According to revTPSS, Os1 Sc1 Si3 in Cmmm has a magnetic moment per atom of 0.00 μB per atom.